Calculated properties

At the r2SCAN level, aluminum substituting for yttrium neighboring the oxygen vacancy in C-type yttrium oxide (charge +2, C1 symmetry, local vibrational mode: the highest of 3) (remark: its lab check passed, but had no case like this; the structure may be metastable in r2SCAN) shows a harmonic isotopic shift on replacing ¹⁶O with ¹⁸O at a site 1.82 Å from the defect's Al of -5.7 cm^-1.
At the r2SCAN level, interstitial C at the Frank partial of interstitial type in C (Fd-3m) (Burgers vector 1/3⟨111⟩, line along ⟨110⟩, fault plane (111), core structure: 5/7 ring, with every atom fourfold, one defect per 10.1 Å of line) (remark: this method missed its lab check in Si) shows a defect–dislocation binding energy at E_F = E_V + 0.14 eV, positive for attraction of 8.17 eV and a defect–dislocation binding energy at E_F = E_V + 3.3 eV, positive for attraction of 8.30 eV.
At the r2SCAN+rVV10 level, the reaction Hf* + 4 F* + SiCl4(g) → Hf vacancy + HfF3Cl(g) + SiFCl3(g) at a top Hf atom (originally bonded to 6 F; already out on the surface, 6.3 Å from its lattice site) on fluorinated (-111)-oriented slab of monoclinic HfO2 with 18.3 × 10¹⁴ fluorine atoms per cm² (surface: rebuilt, cell area: 1.31 nm²) (remark: this method missed its lab check on which materials etch; the surface has many rebuilt forms, and lower ones may exist; the surface is metastable, as it has a lower form) shows an overall reaction energy per atom removed of 2.23 eV.
According to ωB97M-V/SMD//B3LYP-D4, the aqueous cleavage of the Ge-Ge bond of Ge(OH)-Ge at a corner of a ten-atom cage cut from germanium and capped with H, as on a (111) face (a cluster model of germanium) by water (3 additional explicit water molecules, pure water, associative mechanism) (remark: this method missed its lab check; in ωB97M-V/SMD it lies below a neighboring minimum, so is no barrier from that side) has a first transition-state Gibbs energy referenced to infinitely separated reactants (germanium–oxygen bond formation and 2 hydrogen transfers, 25 °C) of 132.8 kJ mol⁻¹, a free energy of the H-transfer transition state TS3 relative to the isolated reactants at 25 °C of 132.4 kJ mol⁻¹ and a free energy of the H-transfer transition state TS4 relative to the isolated reactants at 25 °C of 133.1 kJ mol⁻¹.
According to harmonic transition-state theory on RPBE//rev-vdW-DF2, Ni(CH2CHCH2)2* ⟶ Ni(CH2CHCH2)* + CH2CHCH2* on Al/Ni-terminated NiAl(110) with a CH3 areal density of 6.4 per nm² (0.94 nm² surface supercell) (remark: the barrier may be far too high, as the path may not begin at the reactant's lowest pose; the layer rearranges into a higher form than its reference, and a lower one may exist; may be too fast, as any rise to the separated fragments isn't counted) has a log10 of the reactive uptake coefficient at 300 °C, excluding site blocking by the layer of -28.8.
At the r2SCAN+rVV10//rev-vdW-DF2 level, *NH2N → *NHN + *H over Rh(100) (remark: the same calculation in rev-vdW-DF2 missed its lab check) shows an activation energy from the adsorbed reactant of 0.71 eV.
According to r2SCAN on r2SCAN+rVV10 geometries, a surface C atom (bonded to 2 H and O, and to O of the adsorbate; 0.1 Å below the adsorbate-free surface's top heavy atom) beside reacted O2 (turned into HO2 (with H from the slab, on C)) on (101) face of alpha-cristobalite (SiO2) bearing 4.9 OCH3 groups per square nanometer (adsorbate coverage of 0.61 per nm²) (remark: other products may be lower) has a C Bader charge (ground state) of 1.06 e and a net Bader charge of the core-ionized carbon atom, core-hole charge included of -0.02 e.
At the r2SCAN ΔSCF on r2SCAN+rVV10 geometries level, a C atom (in CH3O; bonded to 3 H and O) of reacted HCHO (turned into CH3O (with H from the slab, on Si)) on H:Si0.5Ge0.5(100)-(2×1) with both atoms of every dimer singly H-terminated (adsorbate coverage of 0.82 per nm²) (remark: one random arrangement of the alloy; other products may be lower) shows a binding energy E_b of the carbon 1s level with respect to the vacuum level of the surface without adsorbates (calibrated to one measured line) of 290.89 eV.